First-principles data

Q: What does transition-state theory on rev-vdW-DF2//r2SCAN+rVV10 give for HfCl4 adsorbed on a full inhibitor layer of pivalic acid (bound by tBuCOOH + OH* → C5H9O2* + H2O; 3.3 per nm²), less one molecule per cell, on amorphous HfO2 surface bearing 6.7 OH groups per nm² (in-plane cell area 1.19 nm²) (remark: not checked against measurements; one patch of a glass that a learned potential made; with estimated vibrations)?
A: The Arrhenius activation energy E_a,des for desorption of the intact molecule, T = 250 °C is 1.58 eV, the log10 of the first-order rate constant for molecular desorption in s⁻¹ at 150 °C is -0.6, the log10 of the first-order rate constant for molecular desorption in s⁻¹ at 250 °C is 3.0 and the log10 of the first-order rate constant for molecular desorption in s⁻¹ at 350 °C is 5.4.

Task: estimate the transition-state theory on ωB97M-V//r2SCAN+rVV10 result for dicobalt hexacarbonyl tert-butylacetylene adsorbed on a full inhibitor layer of (dimethylamino)trimethylsilane (bound by SiMe3(NMe2) + H* → SiC3H9* + C2H7N; 0.7 per nm²) on methylated amorphous SiO2 with 2.8 Si-CH3/nm² and 1.4 OH/nm² (model of SiOCH) (in-plane cell area 1.45 nm²) (remark: not checked against measurements; its electronic state is in doubt; one patch of a glass that a learned potential made; the slab may have a lower form; with estimated vibrations).
Answer: Arrhenius activation energy E_a,des for desorption of the intact molecule, T = 250 °C 0.78 eV, log10 of the first-order rate constant for molecular desorption in s⁻¹ at 150 °C 9.5, log10 of the first-order rate constant for molecular desorption in s⁻¹ at 250 °C 11.4 and log10 of the first-order rate constant for molecular desorption in s⁻¹ at 350 °C 12.5